r2SCAN meta-GGA predicts that the Al-O pair (Al on Ru's site and interstitial O) in Ru [P63/mmc] (96-site supercell, 3.15 Å apart, sharing 2 host neighbours, O beside 4 Ru) has a shortest O-Ru interatomic distance of 1.88 Å.